Simulation summary

Task: estimate the HSE06-D3(BJ)//r²SCAN+rVV10 result for the reaction SiCl4 → SiCl3* + Cl* (dissociative adsorption) on clean a-InGaZnO₄ slab (1.16 nm² supercell) (remark: r2SCAN+rVV10 missed its lab check on barriers; one patch of a glass that a learned potential made).
Answer: activation energy Ea measured from the adsorbed state 0.27 eV, ΔETS (vs. separated reactants) -0.89 eV, energy barrier in the reverse direction 2.15 eV and overall activation energy (maximum energy increase from any state to any later state) 0.27 eV

Q: What does r2SCAN give for a Zn atom (bonded to 5 O at 2.03 to 2.25 Å) in amorphous In-Zn-O with In:Zn = 1:2 (quenched structure 4, no defects) (remark: such values missed their lab check; a learned potential made the glass)?
A: The ⁶⁷Zn C_Q is -12.7 MHz and the quadrupolar asymmetry parameter ηQ is 0.50.

Task: estimate the HSE06 result for Sn on the Zn site in ordered ZnSe₀.₂₅S₀.₇₅ (space group P4̄3m) (ordered alloy, elemental reference states for all atomic chemical potentials) (remark: not checked against measurements).
Answer: defect formation energy at mid-gap 2.59 eV, stable charge state q at midgap EF 1 e, charge-state +2 formation energy (EF at the VB maximum) -0.39 eV, charge-state +1 formation energy (EF at the VB maximum) 1.08 eV and charge-state 0 formation energy (EF at the VB maximum) 2.62 eV

Q: What does r²SCAN ΔSCF give for Bi on the Hf site in hafnon (HfSiO₄) (charge +1, atom: Bi with 8 O at 2.14 to 2.28 Å, part of the defect) (remark: such values missed their lab check, which had only other elements; the frozen core may make Bi's shifts too large)?
A: The Bi 4f BE shift due to initial-state effects, relative to the Bi-on-Hf defect at q = -1 is 2.76 eV.